Simulation summary

Within DFT-r2SCAN, the hafnium titanium zinc nitride Hf2TiZnN in P4/mmm, tetragonal is found to have a worst-axis ρ0λ of 18.6 ×10⁻¹⁶ Ω m².

C17H17BrO5 in P2_1, monoclinic was studied in r2SCAN+rVV10, where its energy above the convex hull equals 213 meV atom⁻¹, its cohesive energy Ec equals 4.93 eV atom⁻¹ and its mass density equals 1.69 g/cc.

the Ti-Nb-Ir compound Ti6NbIr5 in Cmmm, orthorhombic was studied in DFT-r2SCAN, where its free-carrier plasma energy without interband screening equals 4.13 eV, its minimum unscreened plasma energy over polarizations equals 3.31 eV, its lowest bulk plasmon energy equals 11.64 eV, its localized surface plasmon resonance quality factor −ε1/ε2 at 633 nm equals 0.07, its solar absorptance at zero transmittance equals 39 % and its luminous transmittance T_lum for a 10 nm thin film equals 14 %.

Tl2Cd2(SO4)3 in P212121 was studied in r2SCAN shifted to the HSE06 gap, where its direct absorption onset at α = 1 μm⁻¹ equals 6.08 eV, its calculated optical absorption onset relative to Eg equals 0.09 eV, its direct absorption onset at α = 10 μm⁻¹ equals 6.21 eV, its α at 589 nm (direct transitions only) equals 0.00 per μm and its ideal PCE at 0.5 μm absorber thickness (direct transitions only) equals 0.0 %.

Within DFT-r2SCAN, the manganese gallium germanide MnGaGe in I4/mmm, tetragonal is found to have an Im ε_inter at ħω = 3 eV of 19 and an Im ε_inter at ħω = 5 eV of 14.

the zirconium tantalum selenide ZrTa2Se6 in C2/m, monoclinic was studied in r2SCAN+rVV10, where its real part of the dielectric constant at a wavelength of 633 nm equals -0.47 and its imaginary permittivity ε″ at 633 nm equals 8.0.

Within r2SCAN+rVV10, InSbSe in Cm, monoclinic is found to have an occupation n_5s per In atom of 1.1, a mean energy of the filled indium 5s states measured from the valence band edge of -5.61 eV, an occupation n_5p per In atom of 1.6, an occupation n_5s per Sb atom of 1.7, a mean energy of the filled antimony 5s states measured from the valence band edge of -8.90 eV and an occupation n_5p per Sb atom of 3.2.

Within r2SCAN+SOC, Hf2FeCoIr2In2 in P-4m2 is found to have a MCA constant of -3.62 MJ/m³, a magnetocrystalline anisotropy (MCA) of -1.5 meV per magnetic atom and a spin-only magnetisation of 0.06 T.

the sodium scandium rhenium oxide Na2ScReO6 in R-3, rhombohedral was studied in DFT-r2SCAN, where its electron density-of-states effective mass equals 2.7 m_0, its 300 K effective density of conduction-band states NC equals 1.1e+20 cm⁻³, its E_CB2 − E_CB1 equals 0.00 eV, its effective mass of holes equals 4.5 m_0, its valence band DOS mass equals 18 m_0 and its VB effective density of states at 300 K equals 2e+21 cm⁻³.

Within r2SCAN+U, the strontium aluminum vanadium oxide Sr2AlV11O22 in Amm2, orthorhombic is found to have an electron density-of-states effective mass of 5.9 m_0, a 300 K effective density of conduction-band states NC of 3.6e+20 cm⁻³, a separation between the lowest conduction band and the next one of the same spin of 0.03 eV, an effective mass of holes of 13 m_0, a valence band DOS mass of 9.5 m_0 and a VB effective density of states at 300 K of 7.3e+20 cm⁻³.

K5NpF9 in Cmc21 was studied in r2SCAN+U, where its volume per atom equals 17 Å3/atom.

Within DFT-HSE06, beta-nickelous oxalate is found to have a calculated smallest valence-to-conduction band separation at the same k-point of 5.18 eV.